Crystal; Case; Functional; Remark; Hirshfeld (stockholder) charge of iridium in the product [e]
gas-phase NH₃ oxidative addition at the iridium center of [Ir(acac)(CO)₂] affording [IrH(acac)(NH₂)(CO)₂]; acac: acetylacetonate; ωB97X-D3(BJ); the path may end in a higher isomer of the product; 0.27
gas-phase oxidative addition Ir(MeCp) + CH4 → IrH(MeCp)(CH3); -; ωB97X-D3(BJ); -; 0.13